DFT results

When NbSe4Te [C2/c] is calculated with r2SCAN+rVV10, the first-neighbor distance r(Se–Se) is 2.58 Å, the Nb–Se nearest-neighbor distance is 2.62 Å and the Te–Se nearest-neighbor distance is 2.83 Å.
When FeMn2O24P6V3 [P1] is calculated with r2SCAN+U, the DOS effective mass m_d* of the conduction band is 18 m₀, the conduction band effective density of states N_c at 300 K is 2e+21 cm^-3, the separation between the lowest conduction band and the next one of the same spin is 0.00 eV, the hole density-of-states effective mass is 16 m₀, the effective density of states for holes at T = 300 K is 1.6e+21 cm^-3 and the E(VB) − E(VB−1) in the spin channel of the valence-band maximum is 0.20 eV.
We ran DFT (r2SCAN) on K4PaTa3O12 [Im-3m] and found that its DOS effective mass m_d* of the conduction band is 2.5 m₀, its conduction band effective density of states N_c at 300 K is 1e+20 cm^-3, its energy offset of the second conduction band from the first is 0.00 eV, its hole effective mass m_p* is 3.6 m₀, its hole density-of-states effective mass is 12 m₀ and its effective density of states for holes at T = 300 K is 1e+21 cm^-3.
We ran DFT (r2SCAN) on niobium chromium germanide (NbCrGe) [Pnma] and found that its bare plasma frequency ω_pl is 1.50 eV, its v_F,rms is 2.43 ×10⁵ m/s, its λ × ρ_0 is 54.8 ×10⁻¹⁶ Ω m², its min. plasma freq. is 1.38 eV, its ω_p,max is 1.66 eV and its ρ × λ (best axis) is 46.8 ×10⁻¹⁶ Ω m².
We ran hybrid DFT (HSE06) on copper magnesium iron oxide (Cu3MgFe4O12) [Im-3] and found that its theoretical band-gap energy is 0.00 eV.
We ran DFT (r2SCAN) on Al2CrCuIr2Zr2 [P-4m2] and found that its interband ε_2 averaged over 800–2500 nm is 16.
When praseodymium vanadium germanide (PrVGe3) [P63/mmc] is calculated with DFT (r2SCAN), the average Pr Bader charge is 1.57 e, the average V Bader charge is 0.87 e and the average Ge Bader charge is -0.81 e.
We ran r2SCAN+U on neptunium titanium oxide (NpTi2O6) [C2/m] and found that its net magnetic moment μ is 0.33 μB per atom.
We ran r2SCAN+U on calcium cobalt oxide (CaCo4O8) [C2/m] and found that its theoretical band-gap energy is 1.46 eV.
When Nb4WMo5 [P4/mmm] is calculated with DFT (r2SCAN), the ρλ figure of merit along the worst transport axis is 9.04 ×10⁻¹⁶ Ω m².
We ran DFT (r2SCAN) on the Ba-Au-Al compound BaAu2Al2 [C2/c] and found that its DOS at the Fermi level (SOC included) is 0.34 per eV per atom.
When H6IrNa2O6 [P-1] is calculated with r2SCAN+rVV10, the elastic constant C45 is -3.2 GPa, the elastic constant C46 is 0.2 GPa and the elastic constant C56 is 0.6 GPa.
When the Mg-W-Pd compound MgWPd6 [P4/mmm] is calculated with DFT (r2SCAN), the mean atomic volume is 15.0 A^3/atom.
We ran r2SCAN+rVV10 on NdBr2Cl [Cmcm] and found that its b-axis electron effective mass is 1.1 m₀, its a-axis electron effective mass is 1.2 m₀ and its electron mass parallel to the c-axis is 1.5 m₀.
We ran r2SCAN+rVV10 on C6H2F4 [C2/c] and found that its energy separation ΔE to the next valence band is 0.05 eV.
When the Hf-Au-Ga compound HfAuGa2 [P4/mmm] is calculated with DFT (r2SCAN), the elastic constant C11 is 187 GPa, the elastic constant C12 is 125 GPa, the elastic constant C13 is 92.7 GPa, the elastic constant C33 is 195 GPa, the elastic constant C44 is 58.4 GPa and the elastic constant C66 is 66.2 GPa.
When Br2I2Nb [Immm] is calculated with r2SCAN+rVV10, the DOS effective mass m_d* of the conduction band is 2.5 m₀, the conduction band effective density of states N_c at 300 K is 1e+20 cm^-3, the energy offset of the second conduction band from the first is 0.25 eV, the hole effective mass m_p* is 7.4 m₀, the hole density-of-states effective mass is 16 m₀ and the effective density of states for holes at T = 300 K is 1.5e+21 cm^-3.
When sodium terbium dysprosium oxide (Na3TbDy2O6) [C2/m] is calculated with r2SCAN shifted to the HSE06 gap, the long-wavelength refractive index is 1.82, the ε_∞ is 3.32, the index of refraction at 589 nm is 1.85, the Δn(λ → ∞) is 0.096, the birefringence (λ = 589 nm) is 0.103 and the Abbe number (ν_d) is 40.
We ran DFT (r2SCAN) on Sc2MnRu5B2 [P4/mbm] and found that its ρλ figure of merit along the worst transport axis is 21.8 ×10⁻¹⁶ Ω m² and its transport spin polarisation is -11 %.
We ran DFT (r2SCAN) on WAlB4 [Immm] and found that its Re(ε) at 633 nm is 0.36 and its imaginary part of the dielectric function at 633 nm is 11.
When C8H7CuF3N4O4S [Cc] is calculated with r2SCAN+rVV10, the average Bader volume of Cu is 10.9 Å³, the average Bader volume of C is 8.8 Å³, the average Bader volume of O is 17.1 Å³, the average Bader volume of N is 12.2 Å³, the average Bader volume of H is 5.0 Å³ and the average Bader volume of S is 4.9 Å³.
We ran DFT (r2SCAN) on the Nb-Pt-Sn compound Nb4Pt5Sn5 [I-4] and found that its 5p orbital population per Sn atom (occupied states) is 2.8 and its tin 5p band centre (filled states only, valence band top at zero) is -2.68 eV.
When barium strontium gold antimonide (BaSrAu2Sb2) [P-3m1] is calculated with r2SCAN+rVV10, the DOS at the Fermi level (SOC included) is 0.02 per eV per atom.
We ran r2SCAN+U on BFeO4Pb [Pnma] and found that its DOS effective mass m_d* of the conduction band is 13 m₀, its conduction band effective density of states N_c at 300 K is 1.2e+21 cm^-3, its separation between the lowest conduction band and the next one of the same spin is 0.00 eV, its hole effective mass m_p* is 7.1 m₀, its hole density-of-states effective mass is 12 m₀ and its effective density of states for holes at T = 300 K is 1e+21 cm^-3.
When Ca2Mg3Pt2In [Cm] is calculated with DFT (r2SCAN), the Ca 3d PDOS at E_F (states/eV/Ca atom) is 0.48, the Pt 5d PDOS at E_F (states/eV/Pt atom) is 0.19, the In 5s PDOS at E_F (states/eV/In atom) is 0.069 and the In 5p PDOS at E_F (states/eV/In atom) is 0.88.
We ran r2SCAN+U on cesium sodium tungsten fluoride (CsNaWF6) [P-31c] and found that its zz component of the Cs electric-field-gradient tensor in its principal axis system is -8.62 ×10²¹ V/m², its EFG asymmetry parameter η at the Cs site is 0.00, its abs(C_Q) for Cs is 0.715 MHz, its highest Cs NQR frequency is 0.153 MHz, its zz component of the Na electric-field-gradient tensor in its principal axis system is 0.41 ×10²¹ V/m² and its EFG asymmetry parameter η at the Na site is 0.00.
We ran DFT (r2SCAN) on the Ag-Zn-Al compound AgZn2Al [R-3m] and found that its 4d orbital population per Ag atom (occupied states) is 9.9, its occupied Ag 4d band center relative to the Fermi level is -5.29 eV, its 3d orbital population per Zn atom (occupied states) is 10, its occupied Zn 3d band center relative to the Fermi level is -7.78 eV, its 3p orbital population per Al atom (occupied states) is 2.7 and its occupied Al 3p band center relative to the Fermi level is -4.39 eV.
We ran r2SCAN+rVV10 on NiP2S6 [C2] and found that its compression modulus is 30 GPa.
When CN2Ti4 [Cmcm] is calculated with DFT (r2SCAN), the ε_2 at 0.5 eV excluding the intraband (Drude) term is 76, the ε_2 at 0.75 eV excluding the intraband (Drude) term is 61, the ε_2 at 1 eV excluding the intraband (Drude) term is 48, the ε_2 at 1.25 eV excluding the intraband (Drude) term is 38, the ε_2 at 1.5 eV excluding the intraband (Drude) term is 27 and the ε_2 at 2 eV excluding the intraband (Drude) term is 19.
We ran r2SCAN+rVV10 on CHN5O2 [P21] and found that its conduction-band effective mass is 5.40 m₀.
When FIrO2 [Cc] is calculated with DFT (r2SCAN), the wavelength of the dip in R(λ) is 460 nm and the reflectance at the local minimum of the reflection spectrum is 25 %.
We ran DFT (r2SCAN) on the 119Sn Mössbauer parameters of Y-Cu-Sn compound YCuSn3 [Pbcm] and found that its mean IS (vs. CaSnO3 or SnO2) is 2.23 mm/s.